Simulation summary

With DFT (r2SCAN), we obtain for the (110) surface of CuSn2As3 (space group Cc) a surface energy of 0.65 J m⁻².